Computed values

According to r2SCAN, an In atom (bonded to 4 O; 3.15 Å from the defect) at interstitial H (charge -1; as H on metal; nearest metals In at 1.8 Å, In at 1.8 Å, Ga at 2.7 Å, Ga at 3.1 Å and In at 3.2 Å) in amorphous InGaZnO4 (a-InGaZnO4) (remark: such values missed their lab check, which had only other elements; a learned potential made the glass; usually not the lowest form at this charge) has a ¹¹⁵In quadrupolar coupling constant C_Q of -165 MHz and an EFG tensor asymmetry of 0.54.
At the HSE06 on r2SCAN geometries level, an In atom (bonded to 5 O; 3.34 Å from the defect) at an O vacancy holding two H (charge +2; as one H on metal and a hydroxyl; the missing O was bonded to 3 In; nearest metals In at 2.0 Å, In at 2.3 Å, In at 2.6 Å, In at 2.9 Å and In at 3.3 Å) in amorphous In-Ga-Zn oxide (In:Ga:Zn = 5:1:6) (remark: such values missed their lab check, which had only other elements; a learned potential made the glass) shows a ¹¹⁵In quadrupolar coupling constant C_Q of -129 MHz.
At the HSE06 on r2SCAN geometries level, an In atom (with a share of the trapped electrons; neighbours O at 2.07, 2.12, 2.20, 2.39 and 2.51 Å; nearest metal In at 2.87 Å; 1.84 Å from the defect) at an O vacancy (charge 0; the missing O was bonded to 4 In; nearest metals In at 1.6 Å, In at 1.8 Å, In at 2.2 Å, In at 2.5 Å and In at 3.6 Å) in amorphous In2O3 (a-In2O3) (remark: such values missed their lab check, which had only other elements; a learned potential made the glass) shows a ¹¹⁵In quadrupolar coupling constant C_Q of -254 MHz and an EFG tensor asymmetry of 0.46.
At the LAK on r2SCAN geometries level, an In atom (bonded to 5 O; 3.61 Å from the defect) at interstitial H (charge -1; as a hydroxyl; nearest metals In at 2.6 Å, In at 2.7 Å, In at 2.8 Å, In at 2.9 Å and In at 3.1 Å) in non-crystalline In-Ga oxide of metal composition In:Ga = 3:1 (remark: such values missed their lab check, which had only other elements; a learned potential made the glass; it may ionize in a larger cell; metals trap two of the electrons, and in HSE06 such forms are almost never as stable as charge +1; the sign means little, as η is near 1) shows a ¹¹⁵In quadrupolar coupling constant C_Q of 234 MHz.
According to HSE06 on r2SCAN geometries, an In atom (bonded to 6 O; 2.87 Å from the defect) at interstitial H (charge +1; as a hydroxyl; nearest metals In at 2.6 Å, Ga at 2.6 Å, In at 2.7 Å, Ga at 2.8 Å and In at 2.8 Å) in non-crystalline In–Ga–Zn oxide with [In]:[Ga]:[Zn] = 2:1:1 (remark: such values missed their lab check, which had only other elements; a learned potential made the glass) has a ¹¹⁵In quadrupolar coupling constant C_Q of -389 MHz.
At the LAK on r2SCAN geometries level, an In atom (bonded to 5 O at 2.09 to 2.23 Å) in non-crystalline In–Ga–Zn oxide with [In]:[Ga]:[Zn] = 3:1:2 (sample 3, generated by quenching, no defect introduced) (remark: such values missed their lab check, which had only other elements; a learned potential made the glass; the sign means little, as η is near 1) shows a ¹¹⁵In quadrupolar coupling constant C_Q of 165 MHz.
At the r2SCAN level, an In atom (bonded to 5 O; 2.71 Å from the defect) at interstitial H (charge +1; as a hydroxyl; nearest metals Ga at 2.4 Å, Zn at 2.5 Å, In at 2.5 Å, Zn at 2.7 Å and In at 2.7 Å) in non-crystalline In–Ga–Zn oxide with [In]:[Ga]:[Zn] = 4:2:3 (remark: such values missed their lab check, which had only other elements; a learned potential made the glass; the sign means little, as η is near 1) shows a ¹¹⁵In quadrupolar coupling constant C_Q of 196 MHz and an EFG tensor asymmetry of 0.99.